{"formula": "chalcopyrite CuBSe2", "sg": "I-42d", "case": "-3% biaxial strain in the (100) plane", "xc": "HSE06 hybrid DFT", "computed band gap [eV]": 2.16}
{"formula": "Zn2GeSiN4", "sg": "I-42m", "case": "-3% uniaxial strain along [001]", "xc": "LAK", "computed band gap [eV]": 2.70}